Calculated properties

r2SCAN predicts that ScInIrO₆ [P321] has a formation enthalpy of -1.88 eV/atom.